* w-aluminium nitride, carbon–oxygen defect pair (C_N–O_N), charge 0, Cs symmetry, atom: the defect's C, with 4 Al as neighbours: RPBE at r2SCAN's lattice single-atom (Einstein) wavenumber (stiffest axis, with all other atoms held) 780 cm-1
* baddeleyite (zirconium(IV) oxide), carbon–nitrogen defect pair (C_O–N_O), charge +2, at a 3-fold site of O, C1 symmetry, atom: the defect's N, with 1 C and 3 Zr as neighbours: DFT-r2SCAN single-atom (Einstein) wavenumber (stiffest axis, with all other atoms held) 1197 cm-1, single-atom (Einstein) wavenumber (middle axis, with all other atoms held) 395 cm-1, single-atom (Einstein) wavenumber (softest axis, with all other atoms held) 362 cm-1
* diamond (carbon), oxygen–tin defect pair (O_C–Sn_C), charge 0, Cs symmetry, atom: the defect's O, with 2 C and 1 Sn as neighbours: RPBE at r2SCAN's lattice single-atom (Einstein) wavenumber (stiffest axis, with all other atoms held) 888 cm-1